Simulation summary

r2SCAN+rVV10 predicts that KCoO<sub>2</sub> [P6<sub>3</sub>/mmc] has an EFG asymmetry parameter η at K of 0.00 and a ³⁹K quadrupolar coupling constant of 12.30 MHz.